First-principles data

Formula, System, Functional, Remark, Computed energy gap of the unreacted thin slab including surface states [eV], Slab HOMO energy vs. vacuum before reaction [eV], Vacuum-aligned lowest empty level of the slab before the surface reaction [eV], Computed band gap of the thin slab at the transition state (surface states included) [eV], "Computed E_LUMO − E_HOMO of the thin slab after the step (surface states counted, any volatile product removed) [eV]", Highest occupied level of the slab relative to the vacuum level after the reaction and removal of any gaseous product [eV]
amorphous SiO2 with 4.1 OH per nm², "reaction O-H* + O-B(OEt)2* → (O)2B(OEt)* + EtOH (later ligand exchange; following O-H* + B(OEt)3 → O-B(OEt)2* + EtOH; the grafted B is bonded to one O of the surface), 1.45 nm² cell", HSE06-D3(BJ)//r2SCAN+rVV10, one patch of a glass that a learned potential made, 6.99, -8.41, -1.41, 6.24, 7.31, -8.78